{"formula": "zinc-blende GaAs", "sg": "F-43m", "case": "bismuth substitutional on gallium, overall spin moment 1 μB when the defect charge is +1, 0 μB when it is 0", "xc": "HSE06", "remark": "such values missed their lab check", "ΔE_rel at q = +1, initial geometry q = 0 [eV]": 0.10, "SHR in charge state +1, from the geometry of charge state 0": 5.1, "effective phonon energy ħΩ in charge state +1, along the +1/0 configuration coordinate [meV]": 19, "ΔE_rel at q = 0, initial geometry q = +1 [eV]": 0.11, "SHR in charge state 0, from the geometry of charge state +1": 5.1, "effective phonon energy ħΩ in charge state 0, along the +1/0 configuration coordinate [meV]": 19}
{"formula": "V_In near the HfO2/In-terminated InAs(001) interface", "case": "3.5 Å into the InAs from interface 2, the lower cation-terminated (001) face of InAs against HfO2, at a site bonded to 4 As", "xc": "r2SCAN", "remark": "one site in one model; one charge is only metastable; a nearby site is lower; a lower state of another sort isn't counted; not converged with the cell's size; the same calculation in HSE06 missed its lab check", "thermodynamic charge transition level ε(-1/-3) referenced to the InAs valence band maximum [eV]": 0.48}
{"formula": "Al2O3 (amorphous) contacted on both sides by TaN(001)", "case": "Al atom (bonded to 4 O at 1.75 to 1.85 Å; 3.4 Å into the amorphous Al2O3 from the electrode's outer plane) in a stack", "xc": "PBEsol ΔSCF on r2SCAN geometries", "remark": "atoms' shifts narrowly missed their lab check; one small model of the interface; the stack has a lower, rebuilt form; the oxide's binding energies are probably too high", "Fermi-level-referenced Al 2p binding energy (calibrated with one measured line) [eV]": 76.15}
{"formula": "bare Cu(100)", "case": "Hf atom (bonded to 4 Cl, and to 5 Cu of the surface) of intact adsorbed HfCl4, coverage 0.99 per nm²", "xc": "RPBE ΔSCF on r2SCAN+rVV10 geometries", "remark": "its lab check passed, but had no case like this; its calibration, in a metal, may not carry over; less sure for a transition metal in a compound", "Hf 4f7/2 BE (vs. EF, one-point calibration to experiment) [eV]": 15.81}